Ga2Ti5ZrC2 (space group #38)
functional: r²SCAN
formation energy: -0.8 eV per atom